DFT results

formula & symmetry & case & functional & remark & surface energy [J/m^2] \\
\hline
Co2AlSi & No. 225 & (3 3 1) surface plane & r2SCAN meta-GGA & - & 2.23 \\
CaIrSn2 & No. 63 & (0 4 1) surface plane & r2SCAN meta-GGA & - & 0.87 \\
PtCrSbO6 & No. 102 & (1 1 1) surface plane & r²SCAN+U & may be polar & 1.74 \\
Heusler ScAu2Al & - & (2 1 1) surface plane & DFT-LDA & - & 1.44 \\
Ba3NiSb2O9 & P63/mmc & (10-10) surface & r2SCAN meta-GGA & - & 0.90 \\
PdGa2 & No. 225 & (3 3 1) surface plane & r2SCAN meta-GGA & - & 1.03 \\
TbMgCo4 & No. 216 & (3 1 1) surface plane & r2SCAN meta-GGA & - & 1.72 \\
delta′-Ti2N & - & (1 0 1) surface plane & r2SCAN meta-GGA & - & 2.62 \\
Sn3Ge & No. 115 & (0 0 1) surface plane & r2SCAN meta-GGA & - & 0.72 \\
suolunite (Ca2Si2O5(OH)2·H2O) & - & (1 0 0) surface plane & r²SCAN+rVV10 & perhaps lowered by a distortion & 0.88 \\
Fe5Si & P-3m1 & (10-13) surface & r2SCAN meta-GGA & - & 2.45 \\
MgNiSnO4 & No. 91 & (1 1 1) surface plane & r2SCAN meta-GGA & - & 1.70 \\
TiNiSi-type MnNiSi & - & (1 1 2) surface plane & r2SCAN meta-GGA & - & 1.86 \\
perovskite YRuO3 & - & (2 1 0) surface plane & r2SCAN meta-GGA & - & 1.64 \\
Zr2Rh5Ga & No. 55 & (0 1 0) surface plane & r2SCAN meta-GGA & - & 2.29 \\
YCuPb & P63mc & (10-12) surface & r2SCAN meta-GGA & - & 1.10 \\
TaMn2Pt9 & No. 123 & (1 1 3) surface plane & r2SCAN meta-GGA & - & 1.76 \\
Eu2ZnGe3 & No. 194 & (11-28) surface plane & r2SCAN meta-GGA & - & 0.84 \\
Ti8N5 & No. 166 & (01-12) surface plane & r2SCAN meta-GGA & - & 1.83 \\
CeCrN2 & Pnma & (112) surface & r2SCAN meta-GGA & - & 1.51 \\
ZrRuZn4 & No. 216 & (1 0 0) surface plane & r2SCAN meta-GGA & - & 1.93 \\
Zr2MnFe3 & No. 166 & (0001) surface plane & r2SCAN meta-GGA & - & 2.28 \\
TiMnPt2 & No. 123 & (1 1 1) surface plane & r2SCAN meta-GGA & - & 1.76 \\
Ag2B2Se3S & No. 5 & (2 1 0) surface plane & r2SCAN meta-GGA & - & 0.28 \\